{"compound": "Mg–Ru pair (neutral atoms, isolated)", "system": "lowest-energy state found, with respect to the isolated atoms", "method": "scalar-relativistic r2SCAN", "remark": "not checked against measurements", "interaction energy (1.8 Å apart) [eV]": 2.081, "interaction energy (2 Å apart) [eV]": 0.230, "interaction energy (2.2 Å apart) [eV]": -0.481, "interaction energy (2.4 Å apart) [eV]": -0.928}
{"compound": "Li–Li pair (neutral atoms, isolated)", "system": "lowest-energy state found, with respect to the isolated atoms", "method": "scalar-relativistic CCSD(T)", "remark": "not checked against measurements", "interaction energy (0.05 Å apart) [eV]": 2024.7, "interaction energy (0.07 Å apart) [eV]": 1318.0, "interaction energy (0.1 Å apart) [eV]": 812.4, "interaction energy (0.125 Å apart) [eV]": 590.9, "interaction energy (0.15 Å apart) [eV]": 451.7, "interaction energy (0.2 Å apart) [eV]": 291.1}
{"compound": "Ar–Os pair (neutral atoms, isolated)", "system": "lowest-energy state found, with respect to the isolated atoms", "method": "scalar-relativistic PBE0", "remark": "not checked against measurements; lacks spin-orbit coupling, which matters here", "interaction energy (1 Å apart) [eV]": 140.1, "interaction energy (1.1 Å apart) [eV]": 88.94, "interaction energy (1.2 Å apart) [eV]": 57.52, "interaction energy (1.3 Å apart) [eV]": 37.66, "interaction energy (1.4 Å apart) [eV]": 24.85, "interaction energy (1.5 Å apart) [eV]": 16.53}
{"compound": "As–Se pair (neutral atoms, isolated)", "system": "lowest-energy state found, with respect to the isolated atoms", "method": "scalar-relativistic PBE0", "remark": "not checked against measurements", "interaction energy (0.6 Å apart) [eV]": 1012.8, "interaction energy (0.7 Å apart) [eV]": 567.4, "interaction energy (0.8 Å apart) [eV]": 325.6, "interaction energy (0.9 Å apart) [eV]": 197.2, "interaction energy (1 Å apart) [eV]": 124.4, "interaction energy (1.1 Å apart) [eV]": 80.04}
{"compound": "Mg–Al pair (neutral atoms, isolated)", "system": "lowest-energy state found, with respect to the isolated atoms", "method": "scalar-relativistic r2SCAN", "remark": "not checked against measurements", "interaction energy (2.4 Å apart) [eV]": -0.164, "interaction energy (2.6 Å apart) [eV]": -0.477}
{"compound": "P–Zr pair (neutral atoms, isolated)", "system": "lowest-energy state found, with respect to the isolated atoms", "method": "scalar-relativistic LDA", "remark": "not checked against measurements", "interaction energy (1.8 Å apart) [eV]": -2.695, "interaction energy (2 Å apart) [eV]": -5.063}
{"compound": "an isolated pair of neutral Kr and Cd atoms", "system": "lowest electronic state found, relative to the separate atoms", "method": "scalar-relativistic LDA", "remark": "not checked against measurements", "interaction energy (0.7 Å apart) [eV]": 858.3, "interaction energy (0.8 Å apart) [eV]": 526.2, "interaction energy (0.9 Å apart) [eV]": 322.1, "interaction energy (1 Å apart) [eV]": 200.9, "interaction energy (1.1 Å apart) [eV]": 128.9, "interaction energy (1.2 Å apart) [eV]": 84.96}
{"compound": "Kr–In pair (neutral atoms, isolated)", "system": "lowest-energy state found, with respect to the isolated atoms", "method": "scalar-relativistic CCSD(T)", "remark": "not checked against measurements", "interaction energy (1.5 Å apart) [eV]": 31.22, "interaction energy (1.6 Å apart) [eV]": 21.98, "interaction energy (1.8 Å apart) [eV]": 11.04, "interaction energy (2 Å apart) [eV]": 5.657, "interaction energy (2.2 Å apart) [eV]": 2.946, "interaction energy (2.4 Å apart) [eV]": 1.542}
{"compound": "H–Os pair (neutral atoms, isolated)", "system": "lowest-energy state found, with respect to the isolated atoms", "method": "scalar-relativistic Hartree-Fock", "remark": "not checked against measurements; lacks spin-orbit coupling, which matters here", "interaction energy (0.45 Å apart) [eV]": 181.2, "interaction energy (0.5 Å apart) [eV]": 133.0, "interaction energy (0.6 Å apart) [eV]": 74.04, "interaction energy (0.7 Å apart) [eV]": 42.52, "interaction energy (0.8 Å apart) [eV]": 24.75, "interaction energy (0.9 Å apart) [eV]": 14.27}
{"compound": "an isolated pair of neutral Mn and Pd atoms", "system": "lowest electronic state found, relative to the separate atoms", "method": "scalar-relativistic LDA", "remark": "not checked against measurements", "interaction energy (0.6 Å apart) [eV]": 1002.6, "interaction energy (0.7 Å apart) [eV]": 546.3, "interaction energy (0.8 Å apart) [eV]": 311.9, "interaction energy (0.9 Å apart) [eV]": 185.4, "interaction energy (1 Å apart) [eV]": 112.3, "interaction energy (1.1 Å apart) [eV]": 68.14}
{"compound": "an isolated pair of neutral Ge and Mo atoms", "system": "lowest electronic state found, relative to the separate atoms", "method": "scalar-relativistic ωB97M-V", "remark": "not checked against measurements", "interaction energy (0.3 Å apart) [eV]": 8508.4, "interaction energy (0.35 Å apart) [eV]": 5724.4, "interaction energy (0.4 Å apart) [eV]": 3959.4, "interaction energy (0.45 Å apart) [eV]": 2846.4, "interaction energy (0.5 Å apart) [eV]": 2098.9, "interaction energy (0.6 Å apart) [eV]": 1104.9}
{"compound": "V–Lu pair (neutral atoms, isolated)", "system": "lowest-energy state found, with respect to the isolated atoms", "method": "scalar-relativistic ωB97M-V", "remark": "not checked against measurements", "interaction energy (0.3 Å apart) [eV]": 9124.5, "interaction energy (0.35 Å apart) [eV]": 6067.0, "interaction energy (0.4 Å apart) [eV]": 4123.2, "interaction energy (0.45 Å apart) [eV]": 2856.5, "interaction energy (0.5 Å apart) [eV]": 2030.7, "interaction energy (0.6 Å apart) [eV]": 1096.6}
{"compound": "an isolated pair of neutral Ag and Cs atoms", "system": "lowest electronic state found, relative to the separate atoms", "method": "scalar-relativistic Hartree-Fock", "remark": "not checked against measurements", "interaction energy (0.35 Å apart) [eV]": 9415.7, "interaction energy (0.4 Å apart) [eV]": 6564.0, "interaction energy (0.45 Å apart) [eV]": 4761.7, "interaction energy (0.5 Å apart) [eV]": 3532.9, "interaction energy (0.6 Å apart) [eV]": 2000.8, "interaction energy (0.7 Å apart) [eV]": 1172.3}
{"compound": "an isolated pair of neutral Be and Na atoms", "system": "lowest electronic state found, relative to the separate atoms", "method": "scalar-relativistic LDA", "remark": "not checked against measurements", "interaction energy (1.2 Å apart) [eV]": 8.153, "interaction energy (1.3 Å apart) [eV]": 6.315, "interaction energy (1.4 Å apart) [eV]": 4.935, "interaction energy (1.5 Å apart) [eV]": 3.844, "interaction energy (1.6 Å apart) [eV]": 2.961, "interaction energy (1.8 Å apart) [eV]": 1.680}
{"compound": "Si–Tl pair (neutral atoms, isolated)", "system": "lowest-energy state found, with respect to the isolated atoms", "method": "scalar-relativistic PBE0", "remark": "not checked against measurements", "interaction energy (0.6 Å apart) [eV]": 930.0, "interaction energy (0.7 Å apart) [eV]": 560.1, "interaction energy (0.8 Å apart) [eV]": 347.9, "interaction energy (0.9 Å apart) [eV]": 217.1}
{"compound": "an isolated pair of neutral C and Os atoms", "system": "lowest electronic state found, relative to the separate atoms", "method": "scalar-relativistic r2SCAN", "remark": "not checked against measurements; lacks spin-orbit coupling, which matters here", "interaction energy (0.8 Å apart) [eV]": 122.7, "interaction energy (0.9 Å apart) [eV]": 68.04, "interaction energy (1 Å apart) [eV]": 36.48, "interaction energy (1.1 Å apart) [eV]": 17.61, "interaction energy (1.2 Å apart) [eV]": 6.359, "interaction energy (1.3 Å apart) [eV]": -0.282}